Calculated properties

crystal; symmetry; system; functional; result
orthorhombic RbCN; Pmmn; -; PET-MAD-S 1.6+D3(BJ) (machine-learned potential); lowest optical phonon frequency at Γ (imaginary shown as negative) 38.98 cm-1
tetragonal HgNiYSi2; I-4m2; -; LDA (VWN); density of electronic states g(E) within roughly 0.2 eV on either side of the Fermi level 0.251 states/eV per atom
Cs2NaInCl6; Fm-3m; -; DFT (PBEsol); formation enthalpy -1.74 eV per atom
tetragonal PbHgSe2; P-4m2; +1% biaxial strain in the (110) plane; PET-OMat-S (machine-learned potential); V/N 35.8 Å³ per atom